First-principles data

DD-PBE0 on HSE06 geometries gives the (Mn_Ga + Be_i) complex in GaN (charge +2, spin 2, about Cs symmetry, nucleus: Ga with 4 N at 1.92 to 1.95 Å, 3.24 Å from the atom with the most spin, mean of 2 alike) (remark: the isotropic part lacks core polarization) an A_iso(⁶⁹Ga) of 16.4 MHz and a ⁶⁹Ga anisotropic hyperfine parameter b (A∥ = a + 2b) of 1.14 MHz.